Calculated properties

| Formula | Symmetry | Functional | Theoretical lowest direct energy gap at the G0W0 level including spin–orbit interaction [eV] | Theoretical minimum direct gap minus fundamental gap from G0W0 with spin-orbit coupling [eV] |
|---|---|---|---|---|
| trigonal Ca2Te5Y2 | #164 | G0W0@r2SCAN (with r2SCAN's spin-orbit coupling added) | 2.81 | 0.66 |